[DFT-HSE06] rhombohedral intermetallic BaAgZn2 (11-20) [R3m], thickness t = 6.7 Å (remark: doubtful: it includes the strain energy of another functional's geometry): surface formation energy = 0.59 J m-2
[DFT-r2SCAN] orthorhombic VNb2TaO8 (vanadium niobium tantalum oxide) [Imm2], (010) surface plane, thickness t = 10.2 Å (remark: not the ground state): surface formation energy = 0.70 J m-2
[DFT-PBEsol] hexagonal TaCrB4 (tantalum chromium boride) [P6/mmm], (11-20) surface plane, thickness t = 6.1 Å: surface formation energy = 2.96 J m-2
[DFT-PBEsol] MgSc4Al5 [P4/mmm], (101) surface, 6.2 Å film: surface formation energy = 1.48 J m-2
[DFT (LDA)] rhombohedral Sr2AuN (strontium gold nitride) [R3m], (11-20) surface plane, thickness t = 7.6 Å (remark: doubtful: it includes the strain energy of another functional's geometry): surface formation energy = 0.63 J m-2
[r2SCAN+SOC] monoclinic intermetallic Pd5Al2 (001) [C2/c], thickness t = 3.6 Å (remark: doubtful: it includes the strain energy of another functional's geometry): surface formation energy = 1.68 J m-2
[DFT-PBEsol] tetragonal Ba4Bi2O (barium bismuth oxide) [I4mm], (100) surface plane, thickness t = 13.0 Å: surface formation energy = 0.60 J m-2
[DFT-HSE06] orthorhombic intermetallic Zr3Pt3ZnAl2 (010) [Amm2], thickness t = 6.1 Å (remark: doubtful: it includes the strain energy of another functional's geometry): surface formation energy = 2.22 J m-2